PBE+rVV10L run on 2H-WTe2, free-standing 2D crystal, 2-layer-thick film finished: E_vac − E_VBM = 4.68 eV
SevenNet-0 (machine-learned potential) run on YAuGe (P63mc), (11-20) surface, 4.5 Å film finished: surface energy per unit area = 1.06 J/m²
DFT-LDA run on NbAs(110) surface (I41md), t_film = 8.5 Å finished: mean NN distance = 2.542 Å, slab thickness between the outermost nuclei = 7.503 Å, shortest nearest-neighbor distance = 2.458 Å
PET-MAD-S 1.6+D3(BJ) (machine-learned potential) run on Mo2S3Se (P21/m) finished: formation energy from the elements = -0.99 eV per atom
DFT (PBEsol) run on C14 ZrOs2(10-10) surface, t_film = 4.5 Å finished: density of states within about 0.2 eV of the Fermi energy = 1.234 states/eV per atom
r2SCAN meta-GGA run on K (Im-3m), (110) surface, 18.7 Å film finished: E_vac − EF = 2.40 eV; vs experiment: work function 2.39 eV (single crystal, (110) face)
DFT (PBEsol) run on 15R-ZnS(11-20) surface, t_film = 7.6 Å finished: calculated band gap = 2.61 eV; vs experiment: bulk ZnS (sphalerite, F-43m): band gap 3.6 eV
PBE+D3(BJ) run on Ga8Se5S3 (P3m1), substitutional Si on the Ga site (SiGa) (site 5 of 8), Si doping level: 4.17% finished: cell length a = 3.700 Å, cell length c = 31.24 Å, ⟨dNN⟩ (dopant site, 4-fold coordination) = 2.378 Å, lattice volume change on a per-atom basis = -0.558 %
AM05 run on bcc Fe (Im-3m), (111) surface, 8.9 Å film finished: density of states within about 0.2 eV of the Fermi energy = 1.248 states/eV per atom, spin polarisation of the electronic states near the Fermi level = 10.52 %, highest spin moment of any atom = 2.907 Bohr magnetons
SevenNet-0+D3(BJ) (machine-learned potential) run on Zn2SnGeO6 (C2/m) finished: formation energy from the elements = -1.62 eV per atom
r2SCAN meta-GGA run on Ti3NbC2 (Imm2) finished: density of states within about 0.4 eV of the Fermi energy = 0.576 states/eV per atom
MACE-MPA-0 (machine-learned potential) run on double perovskite Sr2CoReO6(100) surface, t_film = 11.2 Å (remark: not the ground state) finished: surface energy per unit area = 0.89 J/m²
DFT (PBEsol) run on HfTi2VO8 (Cmmm) finished: cell length a = 6.537 Å, unit-cell parameter b = 6.558 Å, cell length c = 5.973 Å
PBE+U run on SrTiO3 (Cm), substitutional vanadium on the Ti site, 25% V-doped, under +0.75% (11-20) epitaxial strain finished: calculated energy of the lowest unoccupied state relative to the highest occupied state = 0.993 eV
PET-MAD-S 1.6 (machine-learned potential) run on Pd4S (P-421c) finished: formation energy from the elements = -0.24 eV per atom; vs experiment: formation enthalpy -16.5 kcal/mol (298 K)
HSEsol run on HfTiO4 (I-4m2), (100) surface, 5.8 Å film finished: electron affinity = 3.64 eV
rev-vdW-DF2 run on Mn8Ru4Si3Ge (P-43m) (remark: doubtful) finished: density of states within about 0.4 eV of the Fermi energy = 0.503 states/eV per atom, highest spin moment of any atom = 2.527 Bohr magnetons
MACE-MPA-0 (machine-learned potential) run on ScAgO2 (P63/mmc), neutral O vacancy, 32-atom cell, from the pure elements finished: formation enthalpy = 4.99 eV
r2SCAN meta-GGA run on Ca4BiSbO (Cmcm) finished: average volume per atom = 26.1 Å^3/atom
DFT (PBE) run on alpha-Si3N4, substitutional S on the N site (SN) (site 4 of 4), on 1 of 16 sublattice sites (remark: doubtful: the moment doesn't fit the electron count, so bands are partly filled on this k-mesh) finished: total spin magnetic moment of the cell = 0.871 Bohr magnetons, highest spin moment of any atom = 0.065 Bohr magnetons
PBE+D3 run on GaAlNAs (R3m) finished: density of states within about 0.2 eV of the Fermi energy = 0.147 states/eV per atom
SevenNet-l3i5 (machine-learned potential) run on Ga5AlP5N (Cm) finished: average volume per atom = 18.9 Å^3/atom
PET-OMat-S (machine-learned potential) run on SrCdAlSi2 (P3m1) finished: Hill-averaged shear modulus GH = 16.26 GPa, E_Hill = 43.60 GPa, elastic constant C11 = 70.61 GPa, elastic constant C12 = 31.34 GPa, elastic constant C13 = 37.00 GPa, elastic constant C33 = 58.29 GPa
DFT (PBE) run on IrCuAl4 (I422), neutral Ir vacancy, 24-atom cell, from the pure elements finished: formation enthalpy = 2.66 eV
PBE+D3 run on In2Ga2SSe3 (P3m1), neutral In interstitial (In_i), -0.5% biaxial (0001) strain, 32-atom supercell, elemental reference states (remark: doubtful: it includes the strain energy of another functional's geometry) finished: formation enthalpy = 1.63 eV
DFT (PBE) run on hcp Ag(0001) surface, t_film = 7.2 Å finished: surface energy per unit area = 0.77 J/m²; vs experiment: Ag (Fm-3m): mean surface energy 1.14 J/m²
PBE+D3(BJ) run on HfZrO3Te (Pmm2), free-standing 2D crystal, 1-layer finished: cleaving energy = 0.38 J/m²
HSE06@PBE run on HfO2 (P42/nmc), (100) surface, 12.4 Å film finished: electron affinity = 1.38 eV; vs experiment: HfO2 (phase not stated): electron affinity 2.5 eV
DFT (PBEsol) run on Li2Mg3As2Se (P4/mmm), neutral Se-site vacancy (VSe), 32-atom supercell finished: mean outward relaxation of the nearest neighbours around the defect = -0.081 Å, maximum host-atom displacement = 0.246 Å
DFT (PBE) run on ZnSiN2(11-20) surface (R3m), t_film = 9.3 Å finished: electron affinity = 4.27 eV
DFT (PBEsol) run on LaAgCoGe2 (I-4m2) finished: cell length a = 4.214 Å, cell length c = 10.41 Å, ρ_calc = 8.098 g cm⁻³, mean NN distance = 2.643 Å, shortest nearest-neighbor distance = 2.494 Å
SevenNet-0 (machine-learned potential) run on δ-Al3Ni2 (P-3m1), (10-10) surface, 10.5 Å film finished: surface energy per unit area = 1.65 J/m²